{"formula": "Co(EtCp) adsorbed on Al/Co-terminated CoAl(110)", "xc": "rev-vdW-DF2", "remark": "this method missed its lab check", "formation energy relative to Co(s), CH4(g) and H2(g) [eV]": 5.85}
{"formula": "gas-phase EI fragmentation pathway GeF(NH2) + e⁻ → [GeF]⁺ + NH2 + 2e⁻", "xc": "PBE0-D3(BJ)//ωB97X-D3(BJ)", "remark": "not checked against measurements", "thermochemical threshold E_th(0 K) [eV]": 11.36}
{"formula": "monoclinic ZnGaInO4", "sg": "P2/m", "case": "Mg_Zn–O_i center, ordered cations, ground-state configuration in each charge state", "xc": "HSE06", "remark": "the pair may not be bound; not checked against measurements", "lowest principal elastic dipole moment at charge 0 (positive sign: defect expands the lattice) [eV]": 5.8, "median of the three elastic dipole tensor eigenvalues for the defect with charge 0 (positive when the crystal tends to expand) [eV]": 9.6, "elastic dipole tensor, max. principal value (q = 0, > 0 for expansion) [eV]": 13.0}
{"formula": "gaseous MgBr(NH2)", "case": "name: amidobromomagnesium", "xc": "ωB97M-V//ωB97X-D3(BJ)", "ΔE_relax (cation, neutral geometry → cation geometry) [eV]": -0.29, "ΔE for anion relaxation from the neutral equilibrium structure [eV]": -0.41}
{"formula": "amorphous HfO2 with 6.7×10¹⁴ F atoms/cm²", "case": "ligand transfer F* + SiCl4 → Cl* + SiFCl3, which hands Cl to a top Hf atom (originally bonded to 5 F and 1 O), surface unit cell of 1.19 nm²", "xc": "transition-state theory on ωB97M-V//r²SCAN+rVV10", "remark": "r2SCAN+rVV10 missed its lab check on barriers; one patch of a glass that a learned potential made; the surface is metastable, as it has a lower form", "log10 of the rate per vacant site in s⁻¹ for barrier crossing from the gas phase, 1 Torr and 150 °C": -1.8, "log10 of the rate per vacant site in s⁻¹ for barrier crossing from the gas phase, 1 Torr and 250 °C": -1.4, "log10 of the rate per vacant site in s⁻¹ for barrier crossing from the gas phase, 1 Torr and 350 °C": -1.0, "log10 k_ads→TS (s⁻¹) at 150 °C, adsorbed state as reactant": 2.0, "log10 k_ads→TS (s⁻¹) at 250 °C, adsorbed state as reactant": 3.8, "log10 k_ads→TS (s⁻¹) at 350 °C, adsorbed state as reactant": 5.0}
{"formula": "h-BN", "sg": "P63/mmc", "case": "vacancy of B next to a vacancy of N, at the measured lattice, charge -1, spin 1/2, about C2v symmetry, nucleus: B with 3 N at 1.39 to 1.47 Å, 1.39 Å from the atom with the most spin, mean of 2 alike", "xc": "HSE06", "remark": "in a test radical the isotropic part was over 25% off the all-electron value", "a_iso(¹¹B) [MHz]": -8.39, "¹¹B anisotropic hyperfine constant b (A∥ = a + 2b) [MHz]": 3.33}
{"formula": "[GeCl4] in aqueous solution", "case": "singlet, tetrahedral structure", "xc": "B3LYP-D4/C-PCM with no outer waters", "zero-point energy (ZPE) [kJ/mol]": 14.1, "harmonic symmetric stretching wavenumber ν_s(Ge–ligand) [cm^-1]": 374, "Ge coordination number": 4}
{"formula": "amorphous SiO2 with a methylated surface, used as a model of SiOCH, having 2.8 Si-CH3 and 1.4 OH per square nanometer", "case": "trimethoxy(propyl)silane adsorbed, 1.45 nm² surface unit cell", "xc": "transition-state theory on rev-vdW-DF2//r²SCAN+rVV10", "remark": "not checked against measurements; one patch of a glass that a learned potential made; the slab may have a lower form", "Arrhenius activation energy E_a,des for desorption of the intact molecule, T = 250 °C [eV]": 0.83, "log10 of the rate coefficient for molecular desorption in s⁻¹ at 150 °C": 9.8, "log10 of the rate coefficient for molecular desorption in s⁻¹ at 250 °C": 11.7, "log10 of the rate coefficient for molecular desorption in s⁻¹ at 350 °C": 12.9}
{"formula": "cluster of 4 Cu atoms on the bare RuO2(110) surface", "case": "lowest total energy among the structures sampled, no cluster-surface reaction", "xc": "r²SCAN+rVV10", "remark": "this method missed its lab check; the slab's magnetism may be an artefact", "energy per atom to break the cluster up completely into isolated adatoms on the surface [eV]": 0.95, "detachment energy of one atom to an isolated adatom [eV]": 1.46, "ΔE per atom relative to bulk metal [eV]": 0.73, "cluster binding energy per atom with respect to atoms in vacuum (> 0 if bound) [eV]": 3.41, "fragmentation energy into adsorbed clusters of 2 and 2 atoms [eV]": 0.77}
{"formula": "an adlayer of atomic I on Al-terminated Ni2Al3(10-11)", "case": "1.21 nm² cell", "xc": "rev-vdW-DF2", "Φ at 5.8 adsorbates per nm² [eV]": 4.73, "average net Bader charge on each adsorbate at 5.8 nm^-2 [e]": -0.67, "Φ at 6.6 adsorbates per nm² [eV]": 4.76, "average net Bader charge on each adsorbate at 6.6 nm^-2 [e]": -0.67, "Φ at 7.4 adsorbates per nm² [eV]": 4.84, "average net Bader charge on each adsorbate at 7.4 nm^-2 [e]": -0.65}
{"formula": "polar orthorhombic (Pca21) ZrO2 with Ge on 6.25% of the cation sites", "case": "stress-free, one quasi-random Zr30Ge2O64 cell, uniform polarization reversal with the polar and spacer layers swapping roles", "xc": "LDA", "remark": "the same calculation in r2SCAN+rVV10 missed its lab check; real films switch at far lower fields", "E_c (intrinsic, max. path slope, forward) [MV/cm]": 6.6, "intrinsic switching field from the maximum slope of the energy path, backward [MV/cm]": 6.6}
{"formula": "conversion of adsorbed Ti(N(CH3)2)2Cl2 and Al(CH3)2 species into adsorbed Ti(N(CH3)2)2Cl and Al(CH3)2Cl species on γ-TiAl(110) with Al termination", "xc": "optB88-vdW//rev-vdW-DF2", "remark": "this method puts whole depositions too far uphill", "reaction energy with each species adsorbed separately [eV]": -0.11}
{"formula": "amorphous indium gallium zinc oxide with an atomic ratio of In:Ga:Zn = 5:1:3", "case": "O atom (neighbours In at 2.08 Å (which has 5 O), In at 2.16 Å (6 O), In at 2.19 Å (5 O), In at 2.33 Å (6 O); 2.54 Å from the defect) at an O vacancy (charge 0; the missing O was bonded to 3 In and 1 Zn; nearest metals Zn at 1.6 Å, In at 2.0 Å, In at 2.2 Å, In at 2.4 Å and In at 3.6 Å)", "xc": "HSE06 on r²SCAN geometries", "remark": "such values missed their lab check; a learned potential made the glass; it may ionize in a larger cell; the sign means little, as η is near 1", "electric quadrupole coupling constant C_Q of the O-17 nucleus [MHz]": 2.60, "quadrupole asymmetry parameter η": 1}
{"formula": "SiO2-capped Si0.5Ge0.5(001) pseudomorphically strained to silicon", "case": "Si atom (bonded to 2 O at 1.65 Å, 1 B at 1.97 Å and 1 Ge at 2.44 Å; bonded to the added B; 0.5 Å into the amorphous SiO2 from the interface) at a Si dangling bond (backed by two Si and one Ge, a centre of the Pb family) with B in place of the Si (charge 0; 1.2 Å into the Si0.5Ge0.5 from the interface) in a stack", "xc": "r²SCAN ΔSCF on HSE06 geometries", "remark": "atoms' shifts narrowly missed their lab check; one small model of the interface; the alloy is an ordered stand-in; the frozen core made Si's shifts 12% too large in test molecules; includes this model's interface dipole", "Si 2p core-level shift relative to the mean binding energy inside defect-free Si0.5Ge0.5 [eV]": 1.68}
{"formula": "polar orthorhombic (Pca21) Hf0.5Zr0.5O2 with Mg on 3.12% of the cation sites and compensating vacancies on 1.56% of the O sites", "case": "(111) film at -2% biaxial strain, one quasi-random Zr16Hf15MgO63 cell, single domain, axis 1 the long one and 3 along the polarization as counted from fluorite", "xc": "r2SCAN", "remark": "not checked against measurements", "elastic stiffness constant C11 [GPa]": 403, "elastic stiffness constant C22 [GPa]": 407, "elastic stiffness constant C33 [GPa]": 400, "elastic stiffness constant C23 [GPa]": 138, "elastic stiffness constant C13 [GPa]": 129, "elastic stiffness constant C12 [GPa]": 163}
{"formula": "Rh(111)/w-ZnO(0001)/Rh(111) capacitor in short circuit", "case": "single-domain film of 8 cation layers, abrupt interfaces, fcc-Rh coherently strained to the film", "xc": "LDA on r²SCAN+rVV10 geometries", "remark": "not checked against measurements; carriers spilled into the film in r2SCAN+rVV10, so barriers and fields reflect a pinned band edge, not the interface", "out-of-plane electric field in the film (negative when opposite to the polarization) [MV/cm]": 3.6}